Q: What does DFT-HSE06 give for an aluminum substitutional adjacent to a zinc substitutional (Al_Si–Zn_Si) in Si (charge 0, spin 1/2, about Cs symmetry, nucleus: Si with 4 Si at 2.35 to 2.36 Å, 2.35 Å from the atom with the most spin, mean of 2 alike) (remark: the cell is far too small for this state; the isotropic part lacks core polarization)?
A: The ²⁹Si principal hyperfine coupling constant (smallest in magnitude) is 3.54 MHz, the intermediate-magnitude principal value of the ²⁹Si hyperfine tensor is 4.20 MHz and the largest-magnitude principal component of A(²⁹Si) is -8.22 MHz.